Calculated properties

Within r2SCAN+D3(BJ)-ATM, the BiLaCa2O6 (11-20) surface (R-3) (9.0 Å slab) is found to have an EA of 3.74 eV. the Al4GaP4As (010) surface (Cm) (3.9 Å slab) was studied in HSE06, where its EA equals 3.49 eV. Within LDA, the SnCd2O4 (010) surface (Pbam) (9.9 Å slab) is found to have an EA of 5.54 eV. Within HISS+SOC, the CdSiN2 (110) surface (I-42d) (6.7 Å slab) is found to have an EA of 3.36 eV. A nanosheet of Bi2Sb4SeTe8 (Cm) (1-layer-thick film) was studied in PBEsol+D3 (remark: doubtful), where its EA equals 4.29 eV. Within HSE12s, the HgCd2Te3 (100) surface (Cmc2_1) (13.8 Å slab) is found to have an EA of 3.94 eV. the zircon VScO4 (110) surface (7.2 Å slab) was studied in BLYP, where its EA equals 4.73 eV. Within r2SCAN+rVV10, the (100) surface of Mg2AgAlS4 (I-42m) (11.3 Å film) is found to have an EA of 4.51 eV. the CsO2Cl (100) surface (Cmcm) (6.5 Å slab) was studied in r2SCAN, where its EA equals 1.61 eV. Within PBEsol, the (11-20) surface of KGeVCl6 (P312) (13.0 Å film) is found to have an EA of 5.04 eV. the Li2O (001) surface (P4_2/mnm) (18.4 Å slab) was studied in PBEsol, where its EA equals 1.78 eV. Within HSE06, the HfGeSi2O8 (100) surface (Cmm2) (9.2 Å slab) is found to have an EA of 5.19 eV. Within r2SCAN+rVV10, the Ba4PBiO (100) surface (I4mm) (5.1 Å slab) is found to have an EA of 1.29 eV. Within WC, a slab cut parallel to the (110) plane of MgSbSe2Br (thickness ≈ 11 Å, indices referred to the ordered cell, I substituted for the outermost Br) is found to have an EA of 4.18 eV. The (100) surface of In2GaPSb2 (I-4m2) (6.6 Å film) was studied in LDA, where its EA equals 4.60 eV. Within LDA, the CoScCs2Br6 (10-10) surface (P-3m1) (6.6 Å slab) is found to have an EA of 2.59 eV. Within HSE06, a sheet of NiO2 is found to have an EA of 6.65 eV. A slab cut parallel to the (10-11) plane of AlP3 (≈10-Å-thick layer) was studied in HSE06 (remark: doubtful: this k-mesh is coarse for a metal), where its EA equals 3.76 eV. the ZnLiNaTe2 (11-20) surface (P3m1) (6.6 Å slab) was studied in HSE06, where its EA equals 2.89 eV. Within LDA, a nanosheet of PbAt2 (P6_3mc) (2-layer stack) is found to have an EA of 4.33 eV. Within HLE17, the Ag2SiS3 (100) surface (Cmc2_1) (5.7 Å slab) is found to have an EA of 4.35 eV. the AgYCaS3 (100) surface (P2_1/m) (14.6 Å slab) was studied in PBEsol, where its EA equals 4.54 eV. the CdMg2S2Se (010) surface (Cmc2_1) (3.6 Å slab) was studied in PBEsol, where its EA equals 3.22 eV. the Tl2CaBr4 (100) surface (C2/m) (18.3 Å slab) was studied in PBEsol, where its EA equals 2.91 eV. the AlNaI4 (100) surface (I-4) (7.1 Å slab) was studied in HSE06, where its EA equals 2.17 eV. Within HSE06, the ordered In0.75Al0.25Sb (11-20) surface (P3m1) (4.5 Å slab) is found to have an EA of 3.48 eV. Within LDA, a nanosheet of GeBiGaTe4 (C2/m) (2-layer stack) is found to have an EA of 4.56 eV. The (11-20) surface of InAl2PSb2 (P3m1) (4.3 Å film) was studied in LDA, where its EA equals 3.87 eV. the Ba4SbS2 (110) surface (Cmcm) (8.9 Å slab) was studied in HSE06 (remark: doubtful: this k-mesh is coarse for a metal), where its EA equals 1.78 eV. Within v2-sregTM, the ZrSrPI (11-20) surface (R3m) (8.1 Å slab) is found to have an EA of 2.34 eV. Within HSE06, the ordered Cs0.5Na2.5Bi (11-20) surface (P3m1) (10.9 Å slab) is found to have an EA of 2.76 eV. the Al4N2PAs (11-20) surface (P3m1) (8.8 Å slab) was studied in PBEsol, where its EA equals 3.87 eV.